First-principles data

Task: estimate the r2SCAN meta-GGA result for InScN$_2$ in #156 (remark: doubtful).
Answer: hole mass (harmonic mean over directions) 0.573 m_e

Task: estimate the DFT (PBE) result for LaLuO2S in P3m1 (remark: doubtful).
Answer: hole mass (harmonic mean over directions) 3.721 m_e

Q: What does SevenNet-l3i5 (machine-learned potential) give for TaNb$_2$VO$_{10}$ in #99 (remark: without LO-TO splitting)?
A: The highest zone-center phonon frequency is 973 cm⁻¹.

Task: estimate the AM05 result for CsSrI3 in Pm-3m (remark: without LO-TO splitting).
Answer: highest zone-center phonon frequency 150 cm⁻¹

Task: estimate the DFT (PBEsol) result for PtNi$_7$ in #12.
Answer: net magnetic moment 0.6 μB per atom

Task: estimate the r2SCAN meta-GGA result for Mg$_3$ZnTe$_4$ in #65 (uniaxially strained by +3% along [001]).
Answer: longest distance from Te to its first shell of neighbours 3.133 Å and mean transverse strain -0.559 %

Task: estimate the SevenNet-l3i5+D3(BJ) (machine-learned potential) result for InAlO$_3$ in #155.
Answer: formation energy -2.3 eV per atom

Task: estimate the WC result for Mn$_3$AuZn$_2$ in #65 (uniaxially strained by -1.6% along [001]).
Answer: net magnetic moment 1.6 μB per atom